Calculated properties

r2SCAN gives glaserite-type K3LuV2O8 an absolute value of the nuclear quadrupole coupling constant of vanadium of 3.46 MHz and a V NQR frequency ν_NQR (highest line) of 0.742 MHz.
r2SCAN+U predicts that Ba3 Cu1 Nb2 O9 (C2/m) has a Vzz at the Cu nucleus of -20.6 ×10²¹ V/m², a (Vxx − Vyy)/Vzz at the Cu site of 0.00, an absolute value of the nuclear quadrupole coupling constant of copper of 110 MHz, a Cu NQR frequency ν_NQR (highest line) of 54.8 MHz, a Vzz at the Nb nucleus of 0.99 ×10²¹ V/m² and a (Vxx − Vyy)/Vzz at the Nb site of 0.84.
r2SCAN shifted to the HSE06 gap + spin-orbit coupling gives K2U3O8(TeO3)2 (P-1) a refractive index in the long-wavelength limit of 1.90, an ε∞ of 3.60, an index of refraction at 589 nm of 1.94, a zero-frequency electronic birefringence Δn(0) of 0.114, a birefringence (λ = 589 nm) of 0.128 and an Abbe number (νd) of 25.
r2SCAN+rVV10 gives C15H13Cl2NO2 (P-1) a hole effective mass along a direction 12° from [110] of 20 mₑ.
r2SCAN gives Bi1 F3 I1 K1 (C2/m) a ΔE_hull of 23 meV/atom, an atomisation energy per atom of 3.48 eV/atom, a ρ of 5.26 g/cm3 and a DFT+SOC formation energy of -2.218 eV/atom.
r2SCAN predicts that Nb4V2C3As3 (C2/c) has an E_form of -0.69 eV/atom.
r2SCAN gives Bi2 Ca1 Hf1 O6 (R3) an E_form of -2.42 eV/atom.
r2SCAN gives ZnGa4Al15 (P4/mmm) an average QTAIM atomic volume of Zn of 17.3 Å^3, an average QTAIM atomic volume of Ga of 20.0 Å^3 and an average QTAIM atomic volume of Al of 14.9 Å^3.
HSE06 gives C16H32O4 (P-1) a calculated band gap Eg of 6.48 eV.
r2SCAN+U gives Ni2 O8 Sr1 V2 (I41cd) a mean-field estimate of the ordering temperature of 64 K, a Curie–Weiss temperature of -52 K, a magnon band width of 17 meV, a highest magnon speed of 4.6 km s⁻¹ and a lowest magnon velocity of 0.71 km s⁻¹.
r2SCAN+U gives Ba3 Ce1 Np2 O9 (P-3m1) a shortest Np–O bond length of 2.22 Å, a shortest Ce–O bond length of 2.23 Å and a shortest Ba–O bond length of 3.12 Å.
r2SCAN predicts that Ca3Y2TaN6 (C2/m) has a Ca 3d PDOS at EF (states/eV/Ca atom) of 0.15, an Y 4d PDOS at EF (states/eV/Y atom) of 0.096, a Ta 5d PDOS at EF (states/eV/Ta atom) of 0.041 and a N 2p PDOS at EF (states/eV/N atom) of 0.97.